hexagonal YNi3Si2 (space group P6/mmm)
functional: AM05
ΔEf: -0.80 eV atom⁻¹

tetragonal Fe6CoSi (space group P4/mmm), +1.5% isotropic strain within the (110) plane
functional: DFT (PBEsol)
DOS near EF (about ±0.2 eV): 0.754 states/eV per atom
spin polarisation in the vicinity of the Fermi level: -14.51 %
largest on-site spin moment: 2.379 μ_B
average in-plane normal stress (+ tensile, − compressive): 3.144 GPa

BaSrTi2O6 (space group R3m)
functional: DFT (PBEsol)
incompressibility: 138 GPa

rhombohedral La2Co2Si (space group R-3m)
functional: PBEsol+DMFT
calculated energy band gap: 0.00 eV

cubic MoPtPdCu (space group F-43m)
functional: AM05
calculated energy band gap: 0.00 eV

rhombohedral Ru3PdGa4 (space group R-3m)
functional: SevenNet-l3i5 (machine-learned potential)
incompressibility: 177 GPa

tetragonal Gd2Cu2In (space group P4/mbm)
functional: DFT (PBEsol)
magnetic moment: 2.92 Bohr magnetons per atom

orthorhombic ordered Mg0.2Cd0.4Hg0.4Te (space group Imm2), +4.5% isotropic strain within the (001) plane
functional: r2SCAN meta-GGA
calculated minimum direct energy gap: 0.431 eV